Calculated properties

When B trapped at a vacancy in Ta [Im-3m] (B coordinated by 9 Ta, vacancy formation energy included, relative to α-rhombohedral boron) is calculated with r2SCAN meta-GGA (remark: not checked against measurements), the solution energy without ZPE correction is 1.83 eV.

We ran RPBE on r²SCAN geometries on a Be-on-Si substitution (Be_Si) in TiSi2 [Cmcm] (most favorable crystallographically distinct site) (remark: not checked against measurements) and found that its dissolution energy of Be with elemental bulk Be and Si as reference states is -0.09 eV.

We ran HSE06 on r²SCAN geometries on interstitially incorporated Sc in amorphous Si2N2O (+2 charge state, Fermi level at the middle of the gap, averaged over supercells using the most stable site in each) (remark: not checked against measurements; a learned potential made the glass; charge or spin leaves the guest in some cells; the guest binds to a flaw of the glass in some cells; the glass settled further in some cells) and found that its solution energy with a gas-phase Sc atom as reference is -3.76 eV.

When a Mn-on-Ru substitution (Mn_Ru) in RuTi [Pm-3m] (chemical potentials bounded by the elemental phases or spontaneous vacancy formation, competing compounds not considered) is calculated with RPBE on r²SCAN geometries (remark: not checked against measurements), the dissolution energy of Mn from bulk Mn (Ru-rich) is 0.72 eV and the dissolution energy of Mn from bulk Mn (Ti-rich) is -0.76 eV.

We ran PBEsol on r²SCAN geometries on interstitially incorporated Co in amorphous Ga2O3 (+2 charge state, Fermi level at the middle of the gap, averaged over supercells using the most stable site in each) (remark: not checked against measurements; a learned potential made the glass; this method may prefer other sites) and found that its solution energy with respect to elemental bulk Co is -0.75 eV and its solution energy with a gas-phase Co atom as reference is -6.57 eV.

We ran r2SCAN meta-GGA on a Sb-on-Co substitution (Sb_Co) in CoSi2 [Fm-3m] (remark: not checked against measurements) and found that its dissolution energy of Sb with elemental bulk Sb and Co as reference states is 3.92 eV.

When a Nb-on-Ti substitution (Nb_Ti) in TiN [Fm-3m] (chemical potentials bounded by the elemental phases or spontaneous vacancy formation, competing compounds not considered) is calculated with optB86b-vdW on r²SCAN geometries (remark: not checked against measurements), the dissolution energy of Nb from bulk Nb (Ti-rich) is 0.61 eV and the dissolution energy of Nb from bulk Nb (N-rich) is -1.91 eV.

We ran r²SCAN+rVV10 on rescaled r²SCAN geometries on Ar trapped at a vacancy of N in MoN [Pnma] (6 Mo and 8 N around Ar, counting the energy to form the vacancy, Ar dissolved from its own gas, removed N placed in a pure N reservoir) (remark: not checked against measurements; the defect's cell may have distorted, which slightly raises its energy) and found that its solution energy without ZPE correction is 10.78 eV and its zero-point-corrected dissolution energy (zero-point term from r²SCAN) is 10.83 eV.

When a vanadium-on-Si substitution in NiSi [Pnma] (chemical potentials bounded by the elemental phases or spontaneous vacancy formation, competing compounds not considered) is calculated with r2SCAN meta-GGA (remark: not checked against measurements), the dissolution energy of V from bulk V (Ni-rich) is 0.52 eV and the dissolution energy of V from bulk V (Si-rich) is 1.47 eV.

When a Pd interstitial defect (Pd_i) in TiTaN2 [I4_1/amd] (ordered phase of the alloy) is calculated with PBEsol on r²SCAN geometries (remark: not checked against measurements), the Pd defect formation energy (reference: elemental bulk Pd) is 9.05 eV.

We ran RPBE on r²SCAN geometries on an Ir-on-Si substitution (Ir_Si) in Pd2Si [P-62m] (lowest of the nonequivalent sites, elemental-reference or zero-vacancy-energy bounds for the rich limits, equilibrium with other compounds disregarded) (remark: not checked against measurements) and found that its dissolution energy of Ir from bulk Ir (Pd-rich) is 0.79 eV and its dissolution energy of Ir from bulk Ir (Si-rich) is 2.77 eV.

We ran r2SCAN meta-GGA on He trapped at a vacancy of Ti in TiAl3 [I4/mmm] (He coordinated by 12 Al, vacancy formation energy included, He referenced to He gas and removed Ti to elemental Ti) (remark: not checked against measurements) and found that its solution energy without ZPE correction is 3.70 eV and its heat of solution with zero-point correction is 3.78 eV.

We ran optB86b-vdW on r²SCAN geometries on a Be-on-Ni substitution (Be_Ni) in NiAl [Pm-3m] (remark: not checked against measurements) and found that its dissolution energy of Be with elemental bulk Be and Ni as reference states is 1.40 eV.

When interstitially incorporated Rh in amorphous Si4O5N2 (+3 charge state, Fermi level at the middle of the gap, averaged over supercells using the most stable site in each) is calculated with r2SCAN meta-GGA (remark: not checked against measurements; a learned potential made the glass), the solution energy with respect to elemental bulk Rh is 8.75 eV and the solution energy with a gas-phase Rh atom as reference is 3.35 eV.

When an In-on-Al substitution (In_Al) in ScAl [Pm-3m] is calculated with PBEsol on r²SCAN geometries (remark: not checked against measurements), the dissolution energy of In with elemental bulk In and Al as reference states is 0.12 eV.

When one extra Tl atom in 7% F fluorosilicate glass (SiOF) (charge 0 e, most stable site in each amorphous cell, cell-averaged) is calculated with PBEsol on r²SCAN geometries (remark: not checked against measurements; the glass is a bond-switching model), the solution energy with respect to elemental bulk Tl is 2.19 eV and the solution energy with a gas-phase Tl atom as reference is -0.19 eV.

When a Cu-on-Au substitution (Cu_Au) in AuAl2 [Fm-3m] (chemical potentials bounded by the elemental phases or spontaneous vacancy formation, competing compounds not considered) is calculated with optB86b-vdW on r²SCAN geometries (remark: not checked against measurements), the dissolution energy of Cu from bulk Cu (Au-rich) is 0.82 eV and the dissolution energy of Cu from bulk Cu (Al-rich) is -0.50 eV.

When a Cd-on-Ni substitution (Cd_Ni) in Ni3Si [Pm-3m] is calculated with PBEsol on r²SCAN geometries (remark: not checked against measurements), the dissolution energy of Cd with elemental bulk Cd and Ni as reference states is 2.05 eV.

When an extra Ni atom in porous organosilicate dielectric (SiCOH) with 2 CH3 : 3 Si (+2 charge state, Fermi level at the middle of the gap, averaged over supercells using the most stable site in each) is calculated with r2SCAN meta-GGA (remark: not checked against measurements; the glass is a bond-switching model), the solution energy with respect to elemental bulk Ni is 4.88 eV and the solution energy with a gas-phase Ni atom as reference is 0.29 eV.

When a Si-on-Ta substitution (Si_Ta) in Ta4N3 [I4/mmm] (ordered-vacancy NaCl-type structure, most stable of the symmetry-inequivalent sites) is calculated with PBEsol on r²SCAN geometries (remark: not checked against measurements), the dissolution energy of Si with elemental bulk Si and Ta as reference states is 2.50 eV.

When interstitially incorporated Mo in amorphous GeSe (+4 charge state, Fermi level at the middle of the gap, averaged over supercells using the most stable site in each) is calculated with HSE06 on r²SCAN geometries (remark: not checked against measurements; a learned potential made the glass; charge or spin leaves the guest in some cells), the solution energy with a gas-phase Mo atom as reference is -3.53 eV.

When interstitial Br in WC [P-6m2] (most stable site, Br takes a site of C and pushes that atom out, Br next to 6 W and 9 C, host C displaced off the lattice sites, Br taken from HBr with release of H2) is calculated with r2SCAN meta-GGA (remark: not checked against measurements; the small cell strains the interstitial, raising its energy), the solution energy without ZPE correction is 11.38 eV and the heat of solution with zero-point correction is 11.41 eV.

We ran HSE06 on r²SCAN geometries on interstitially incorporated Rh in amorphous TiSi2O6 (charge 0 e, most stable site in each amorphous cell, cell-averaged) (remark: not checked against measurements; a learned potential made the glass) and found that its solution energy with a gas-phase Rh atom as reference is -2.04 eV.

When a Ti interstitial defect (Ti_i) in Ni2Si [Pnma] is calculated with RPBE on r²SCAN geometries (remark: not checked against measurements; it pushes an atom of Ni off its site), the Ti defect formation energy (reference: elemental bulk Ti) is 2.49 eV.